{"formula": "a-HfO₂ (6.7 OH/nm²)", "case": "reaction [C6H6N]* + HfCpCl3 → Cl* + [C6H6N]Hf(C5H5)Cl2 (HfCpCl3 = trichloro(cyclopentadienyl)hafnium) at a full inhibitor layer of aniline (bound by aniline + OH* → C6H6N* + H2O; 4.2 per nm²), less one molecule per cell,, surface cell area 1.19 nm², p = 10 Pa", "xc": "transition-state theory on optB88-vdW//r2SCAN+rVV10", "remark": "not checked against measurements; from a constrained structure, not a true saddle; one patch of a glass that a learned potential made; with estimated vibrations", "base-10 logarithm of the per-site net rate in s⁻¹ at 150 °C, assuming no competing reactions": -1.7, "base-10 logarithm of the per-site net rate in s⁻¹ at 250 °C, assuming no competing reactions": -1.8, "base-10 logarithm of the per-site net rate in s⁻¹ at 350 °C, assuming no competing reactions": -1.8}